Computed values

Task: estimate the r2SCAN result for orthorhombic SiGe₂ [Imm2].
Answer: ΔHf 0.01 eV/atom

Q: What does HSE06 give for tetragonal BiIn [I4/m]?
A: The ΔHf is 0.05 eV/atom.

Task: estimate the PET-OMat-S (machine-learned potential) result for Ga5AlN6 [Cmmm].
Answer: ΔHf -0.23 eV/atom

Q: What does r2SCAN give for MgCdO2 [Pmmn]?
A: The ΔHf is -2.08 eV/atom.

Q: What does r2SCAN give for MoPd3 [Pmmn]?
A: The ΔHf is -0.05 eV/atom.

Q: What does SCAN+rVV10 give for tetragonal Al₂Pd₃ [I4/mmm]?
A: The ΔHf is -0.97 eV/atom.

Q: What does vdW-DF-cx give for tetragonal InScY [P4/nmm] (remark: doubtful: it includes the strain energy of another functional's geometry)?
A: The ΔHf is -0.37 eV/atom.

Task: estimate the PBEsol result for orthorhombic CuPdBa₂ [Amm2].
Answer: ΔHf -0.26 eV/atom

Q: What does r2SCAN give for tetragonal Co₂CaSiP [I4mm]?
A: The ΔHf is -0.73 eV/atom.

Q: What does optPBE-vdW give for AuCuInGaSe4 [I-4]?
A: The ΔHf is -0.37 eV/atom.

Q: What does PET-OMat-S (machine-learned potential) give for orthorhombic Co₅Cr [Cmmm]?
A: The ΔHf is 0.05 eV/atom.

Task: estimate the HSE06 result for orthorhombic PtRhHf [Imm2] (remark: doubtful: it relaxed to a cell whose proportions differ from the given one's by over 8%).
Answer: ΔHf -0.95 eV/atom

Task: estimate the HSE06 result for Be5NbO6 [C2/m].
Answer: ΔHf -1.88 eV/atom

Task: estimate the PBEsol result for monoclinic Sn₂WZrS₈ [C2/m].
Answer: ΔHf -0.70 eV/atom

Q: What does r2SCAN+rVV10 give for orthorhombic Ni₂SeO [Fmmm]?
A: The ΔHf is -0.36 eV/atom.

Q: What does HSE06 give for Ba2HfS4 [I4/mmm]?
A: The ΔHf is -2.12 eV/atom.

Q: What does SCAN give for rhombohedral ZnMg₂Ba [R3m] (remark: doubtful: it includes the strain energy of another functional's geometry)?
A: The ΔHf is -0.08 eV/atom.

Q: What does vdW-DF-cx give for orthorhombic ThSF₂ [Pmmn] (remark: doubtful: it includes the strain energy of another functional's geometry)?
A: The ΔHf is -3.46 eV/atom.

Q: What does r2SCAN give for monoclinic GaInZn₄Y₆ [C2/m]?
A: The ΔHf is -0.49 eV/atom.

Task: estimate the MS-PBEl result for trigonal RhIrBaO₆ [P312].
Answer: ΔHf -1.20 eV/atom

Q: What does PBEsol+D3 give for rhombohedral In₂CdSiO₆ [R3̄]?
A: The ΔHf is -1.86 eV/atom.

Task: estimate the LAK result for Ta3MoW4 [P4/mmm].
Answer: ΔHf -0.08 eV/atom

Q: What does WC give for monoclinic Sn₂Te₅ [C2/m] (remark: doubtful: it includes the strain energy of another functional's geometry)?
A: The ΔHf is -0.06 eV/atom.

Q: What does PBEsol give for orthorhombic AlWTaTi [Pmmm]?
A: The ΔHf is -0.12 eV/atom.

Task: estimate the HSE06 result for orthorhombic SnBa₂O₄ [Fddd].
Answer: ΔHf -2.31 eV/atom

Q: What does TM give for orthorhombic CoNbTa [Fmmm] (remark: doubtful: it includes the strain energy of another functional's geometry)?
A: The ΔHf is -0.21 eV/atom.

Q: What does r2SCAN give for Ce2FeCo3P4 [C222] (remark: doubtful)?
A: The ΔHf is -0.99 eV/atom.

Q: What does r2SCAN+D3(BJ) give for V4WRu [Cmmm]?
A: The ΔHf is -0.26 eV/atom.

Q: What does PBEsol give for tetragonal GaAgI₄ [I4̄]?
A: The ΔHf is -0.60 eV/atom.

Task: estimate the PBEsol+D3(BJ) result for orthorhombic AlAgTe₂ [Pmn2₁] (remark: doubtful: it includes the strain energy of another functional's geometry).
Answer: ΔHf -0.09 eV/atom

Q: What does HSE06 give for tetragonal Ni₂YCa [P4/mmm]?
A: The ΔHf is -0.18 eV/atom.

Q: What does SevenNet-0 (machine-learned potential) give for orthorhombic Ba₄SeTe₃ [Cmmm]?
A: The ΔHf is -1.89 eV/atom.